Calculated properties

At the LDA level, tetragonal HfZrAg(110) (space group No. 107) (slab thickness = 11.3 Å) shows a work function of 3.96 eV.

According to MACE-MPA-0 (machine-learned potential), a neutral Cu interstitial in BaRuSbO6 (space group P312) (27-atom cell, from the pure elements) has a formation energy E_f of 0.57 eV.

At the BEEF-vdW level, tetragonal Sc4Rh3Cu (space group No. 123) (remark: doubtful: it includes the strain energy of another functional's geometry) shows a formation energy of -0.83 eV atom⁻¹.

According to rVV10, a freestanding sheet of orthorhombic GaSBr (space group No. 31) (number of layers: 2) has an EA of 4.78 eV.

At the HSE06 level, the (110) surface of Cu2SnS3 (space group Cmc21) (11.4 Å film) shows an EA of 4.54 eV.

According to HSE06, monoclinic MgMnF4(110) (space group No. 15) (slab thickness = 9.2 Å) has a theoretical E_gap of 5.20 eV.

At the r2SCAN level, the V_Zn (q = 0) defect (site 5 of 6) in rhombohedral MgZn6O7 (space group No. 160) (supercell size: 42 atoms) shows a net μ_spin per cell of 2 μ_B and a highest spin moment of any atom of 0.370 μ_B.

According to MVS, tetragonal Mg5Sc3(100) (space group No. 139) (slab thickness = 12.6 Å) has a density of states within about 0.2 eV of the Fermi energy of 0.879 states/eV per atom.

At the PBEsol level, Mo substituting for Mg in Mg2Si (space group Fm-3m) (1 in 16) shows a lattice parameter along the a axis of 6.275 Å, a mean distance between the dopant and its 4 nearest neighbours of 2.563 Å and a lattice volume change on a per-atom basis of -2.387 %.

According to r2SCAN, B1 silver(I) chloride(001) (slab thickness = 8.2 Å) has a theoretical direct band gap of 3.027 eV. Experimentally, bulk AgCl (Fm-3m) has a smallest direct gap of 5.15 eV (single crystal, direct transition at zone centre).

At the r2SCAN level, the V_Mg (q = 0) defect (site 1 of 3) in tetragonal SrMg5Y4 (space group No. 123) (40-atom cell, μi = μi(pure element)) shows a formation energy E_f of 1.76 eV.

At the r2SCAN+rVV10 level, orthorhombic Ti6MoCo5 (space group No. 65) shows a formation energy of -0.29 eV atom⁻¹.

According to rVV10, the Cl_Se defect (site 4 of 6) in monoclinic HfZr3Se6Te2 (space group No. 8) (1 out of 24) has a density of states within about 0.4 eV of the Fermi energy of 0.273 states/eV per atom.

At the vdW-DF3-opt2 level, the Zn_Ga (q = 0) defect in tetragonal Ir2ZnGa (space group No. 123) (supercell size: 32 atoms) shows a density of states within about 0.4 eV of the Fermi energy of 0.335 states/eV per atom.

According to PBEsol, tetragonal Zr2Ge(101) (space group No. 140) (slab thickness = 10.4 Å) has a work function of 3.49 eV.

At the HSE06 level, tetragonal cobalt digermanide(101) (space group No. 140) (slab thickness = 3.8 Å) shows a theoretical E_gap of 0.00 eV. Measurements on bulk CoGe2 (phase not stated) find a band gap of 0 eV (metallic, no gap).